## KNaVNbO6 [Pmmm]
SevenNet-l3i5 (machine-learned potential) results
volume: 12.1 Å³/atom